Computed values

Sm<sub>2</sub>MnTcO<sub>6</sub> (samarium manganese technetium oxide) (P2<sub>1</sub>/c, monoclinic) by DFT-HSE06 => mass density 7.41 g/cc, energy above the lowest-energy combination of other phases -17 meV atom⁻¹
Co-Be-Al compound CoBe<sub>4</sub>Al (F-43m, cubic) by DFT-r2SCAN => formation energy -0.33 eV per atom
NaCa<sub>2</sub>N<sub>6</sub> (sodium calcium nitride) (I4/mmm, tetragonal) by r2SCAN+rVV10 => formation energy -0.50 eV per atom
ZnTi<sub>2</sub>N MAX phase, compare: structure by DFT (LDA) => calculated E<sub>g</sub> (LDA) 0.00 eV
La<sub>2</sub>CI<sub>2</sub> (R-3m, rhombohedral) by r2SCAN+rVV10 => average volume per atom 31.5 Å3/atom
RhPSe (P2<sub>1</sub>3, cubic) by DFT-r2SCAN => net spin moment 0.00 μB per atom
NaSbTeSe (Pm) by r2SCAN+rVV10 => net spin moment 0.00 μB per atom
MnC2O4 (P21/c) by r2SCAN+U+rVV10 => formation energy -1.52 eV per atom
DyPo<sub>2</sub> (Cmcm, orthorhombic) by DFT-r2SCAN => formation energy -1.08 eV per atom
FeC<sub>2</sub>N<sub>2</sub> (C2/m, monoclinic) by DFT-r2SCAN => average volume per atom 13.7 Å3/atom
Y3Co2Si3 (Cmcm) by DFT-r2SCAN => formation energy -0.73 eV per atom
Y-Mg-Al compound YMgAl (P-62m, hexagonal) by DFT-r2SCAN => net spin moment 0.00 μB per atom
tetragonal rutile VO<sub>2</sub>, u: 7.5, double counting: following, kelvin: 600 by PBEsol+DMFT at 600 K with U = 7.5 eV, paramagnetic => band gap of the paramagnetic state from DMFT 0.0 eV, DMFT quasiparticle mass enhancement m*/m<sub>b</sub> 2.3, γ per formula unit (DMFT) 25.1 mJ/(mol K²), largest screened local moment along one axis from paramagnetic DMFT 0.7 μB, largest single-axis instantaneous local moment from dynamical mean-field theory 1.57 μB; vs measured: VO2 (monoclinic M): band gap 0.7 eV (approximate, insulating low-temperature phase)
CrGe<sub>2</sub>O<sub>6</sub> (Cmmm, orthorhombic) by r2SCAN+U => formation energy -1.95 eV per atom
Ni2TeSe (P-6m2) by r2SCAN linear response, Monte Carlo => linear-response Néel temperature T<sub>N</sub> 504 K
VRe<sub>5</sub>B<sub>3</sub> (vanadium rhenium boride) (P2, monoclinic), spin-restricted by DFT-r2SCAN => formation energy -0.37 eV per atom